Task: estimate the r2SCAN+rVV10 result for a single Cu adatom on a monolayer of Cu adopting the in-plane lattice of Ir(111) (remark: this method missed its lab check on metal adatoms; the added element's arrangement is assumed).
Answer: E_ads (vs. isolated atom, negative = bound) -3.419 eV